Simulation summary

With HSE06@PBE, we obtain for corundum-type indium oxide(0001) (slab thickness = 4.8 Å) an ionisation energy of 6.65 eV. In experiments on In2O3 (Ia-3), the ionisation energy is 8.15 eV. Calculations on a 2D form of WMoS2Se2 (Cm) (2 monolayers) with r2SCAN+D3(BJ) (remark: doubtful) yield an electron effective mass m* of 0.46 m0. With PBE, we obtain for NbWB2(010) (Amm2) (slab thickness = 4.8 Å) a WF of 4.24 eV. With PET-OMAD-S (machine-learned potential), we obtain for NaLiBa5CaN2 (Amm2) a ΔE_f of -0.33 eV per atom. With PBE, we obtain for Lu2TaNbO8 (P2) (remark: doubtful) a ΔE_f of -3.16 eV per atom. Calculations on InGaAs2(11-20) (P3m1) (slab thickness = 10.5 Å) with SevenNet-l3i5 (machine-learned potential) yield a surface formation energy of 0.41 J/m^2. With PBE, we obtain for neutral antisite Nb on the Hf sublattice (NbHf) in HfNbN2 (Pmma) (32-atom supercell) a density of electronic states g(E) within roughly 0.4 eV on either side of the Fermi level of 0.382 states/eV per atom. With r2SCAN, we obtain for NbVN2 (P-6m2) a density of electronic states g(E) within roughly 0.4 eV on either side of the Fermi level of 0.184 states/eV per atom.